Calculated properties

With DFT (PBEsol), we obtain for Ba2Ga3Sn (space group Pmm2) a DOS within ~0.4 eV of EF of 0.504 states/eV per atom.